Computed values

Compound  System  Theory  Remark  Core-level Sb 3d binding-energy shift (relative to the perfect crystal) [eV]
Ga1 Sb1  antimony vacancy (V_Sb), charge -1, atom: Sb with 4 Ga at 2.64 to 2.70 Å, 4.3 Å from the defect  PBEsol ΔSCF on r2SCAN geometries  such values missed their lab check, which had only other elements; metastable, as the same atoms form a lower defect; one k-point can split like atoms by about 0.3 eV  -0.35